Relaxed structures from a DFT study of the aqueous oxidation of the Si-Si bond of Si(OH)3-Si(SiH3)2GeH3 (a cluster model of SiGe) by peracetic acid; 3 further explicit waters, multistep oxidation

They can include metastable forms and fragments. Learned potentials proposed many of the starting structures.

The reactants' complex (2 C, 1 Ge, 22 H, 9 O and 4 Si atoms, singlet), relaxed in B3LYP-D4 in a continuum of water:
38
pbc="F F F"
O -1.016 -0.948 -2.264
Si 0.035 -0.69 -1.028
O 1.563 -0.923 -1.586
O -0.215 -1.872 0.096
Si -0.254 1.436 -0.094
Si 0.817 3.039 -1.424
Si -2.537 1.925 0.08
Ge 0.749 1.483 2.082
O 1.889 -3.236 0.852
O 2.397 -2.52 1.98
C 3.206 -1.486 1.651
C 3.858 -0.926 2.876
O 3.379 -1.103 0.512
O -2.644 -2.055 1.111
O -3.594 -1.674 -1.424
O -1.724 1.024 -3.914
H -1.237 -0.201 -2.889
H 1.042 -2.738 0.624
H -1.107 -1.946 0.553
H 2.271 2.738 -1.507
H 0.267 3.058 -2.806
H 0.656 4.4 -0.845
H -3.215 0.964 0.991
H -3.194 1.85 -1.253
H -2.737 3.296 0.621
H 2.253 1.805 1.975
H 0.089 2.568 2.958
H 0.592 0.123 2.792
H -2.711 -1.476 -1.81
H 3.969 0.159 2.758
H 4.86 -1.38 2.955
H 3.289 -1.164 3.784
H 2.266 -1.036 -0.908
H -2.871 -1.275 1.64
H -3.884 -2.489 -1.861
H -3.117 -1.929 0.249
H -2.389 1.551 -3.442
H -1 1.647 -4.086

The products' complex (2 C, 1 Ge, 22 H, 9 O and 4 Si atoms, singlet), relaxed in B3LYP-D4 in a continuum of water:
38
pbc="F F F"
O -0.813 -1.682 3.411
Si -0.378 -0.419 2.465
O 0.868 0.35 3.164
O -1.745 0.441 2.326
Si -0.57 -1.9 -0.228
Si 1.13 -2.721 -1.628
Si -1.687 -3.736 0.733
Ge -2.149 -0.626 -1.505
O 0.119 -0.951 0.981
O 0.61 2.439 -0.408
C 0.926 2.149 -1.568
C 0.341 2.834 -2.764
O 1.828 1.237 -1.843
O -1.935 2.489 0.626
O 2.207 2.215 1.8
O 2.696 -0.075 0.234
H -0.127 -2.297 3.71
H 1.358 1.073 2.687
H -1.805 1.201 1.682
H 2.202 -3.372 -0.83
H 1.737 -1.66 -2.47
H 0.514 -3.739 -2.52
H -2.132 -4.632 -0.369
H -2.885 -3.311 1.501
H -0.787 -4.507 1.632
H -3.32 -0.144 -0.625
H -2.724 -1.528 -2.618
H -1.499 0.601 -2.169
H 1.858 -0.441 0.59
H 0.213 2.13 -3.597
H 1.051 3.616 -3.085
H -0.612 3.309 -2.503
H -2.56 2.24 -0.072
H -1.065 2.559 0.173
H 1.648 2.392 1.006
H 2.383 3.074 2.213
H 2.927 0.626 0.874
H 2.176 0.765 -1.007

An intermediate (2 C, 1 Ge, 22 H, 9 O and 4 Si atoms, singlet), relaxed in B3LYP-D4 in a continuum of water:
38
pbc="F F F"
O -0.591 -0.227 -2.068
Si 0.766 -0.175 -0.932
O 0.491 -1.738 -0.35
O 1.848 -0.085 -2.215
Si -0.238 1.616 0.268
Si 1.294 3.041 1.314
Si -1.557 2.934 -1.147
Ge -1.589 0.7 2.018
O 2.077 0.177 0.325
O 3.366 -0.541 0.211
C 3.447 -1.644 0.963
C 4.84 -2.2 0.97
O 2.499 -2.118 1.569
O -1.89 -2.936 -0.009
O -2.852 -1.173 -1.597
O -4.65 0.363 -0.492
H -0.358 -0.585 -2.939
H 1.048 -1.954 0.425
H 2.779 -0.018 -1.961
H 2.383 3.446 0.383
H 0.634 4.295 1.78
H 1.917 2.407 2.507
H -2.719 2.195 -1.704
H -0.747 3.431 -2.294
H -2.088 4.128 -0.432
H -0.691 0.001 3.063
H -2.4 1.79 2.756
H -2.593 -0.35 1.498
H -1.927 -0.699 -1.785
H 5.296 -1.948 1.941
H 5.456 -1.778 0.166
H 4.788 -3.294 0.886
H -0.973 -2.563 -0.116
H -1.859 -3.826 -0.391
H -2.609 -1.924 -0.943
H -3.507 -0.542 -1.151
H -4.393 0.571 0.422
H -4.696 1.224 -0.937

An intermediate (2 C, 1 Ge, 22 H, 9 O and 4 Si atoms, singlet), relaxed in B3LYP-D4 in a continuum of water:
38
pbc="F F F"
O -1.073 -0.506 -1.72
Si 0.43 -0.316 -0.629
O 0.09 -1.837 -0.011
O 1.302 -0.218 -2.047
Si -0.419 1.558 0.543
Si -1.531 0.78 2.453
Si 1.283 2.987 1.277
Ge -1.978 2.856 -0.729
O 1.858 -0.025 0.459
O 3.055 -0.846 0.233
C 3.132 -1.922 1.031
C 4.473 -2.582 0.92
O 2.219 -2.291 1.751
O -1.315 0.967 -3.883
O -3.428 -0.904 -0.722
O -2.333 -2.806 0.854
H -1.146 0.081 -2.534
H 0.676 -2.071 0.738
H 2.237 0.004 -1.931
H -2.799 0.088 2.102
H -0.674 -0.176 3.203
H -1.869 1.906 3.367
H 2.023 2.415 2.433
H 0.72 4.297 1.712
H 2.259 3.264 0.189
H -3.214 2.032 -1.145
H -2.469 4.064 0.1
H -1.325 3.414 -2.015
H -2.001 -0.623 -1.32
H 4.338 -3.672 0.934
H 5.061 -2.293 1.806
H 5.011 -2.267 0.017
H -0.639 0.736 -4.541
H -1.16 1.905 -3.687
H -3.189 -1.619 -0.077
H -3.708 -0.147 -0.184
H -1.443 -2.526 0.53
H -2.454 -3.709 0.521

A reactant or product on its own (1 Ge, 12 H, 4 O and 4 Si atoms, singlet), relaxed in B3LYP-D4 in a continuum of water:
21
pbc="F F F"
O -3.08 0.289 1.969
Si -1.51 -0.101 1.765
O -0.494 0.789 2.693
O -1.491 -1.689 2.152
O -1.028 0.171 0.242
Si 0.296 0.117 -0.778
Si -0.451 0.666 -2.933
Si 1.925 1.641 -0.033
Ge 1.196 -2.108 -0.716
H -3.356 1.209 1.841
H -0.59 0.756 3.657
H -0.659 -2.179 2.063
H 0.692 0.581 -3.879
H -1.509 -0.283 -3.372
H -1.005 2.045 -2.974
H 2.553 1.186 1.235
H 1.328 2.985 0.19
H 2.987 1.758 -1.068
H 1.306 -2.566 0.756
H 2.601 -2.157 -1.35
H 0.288 -3.11 -1.46
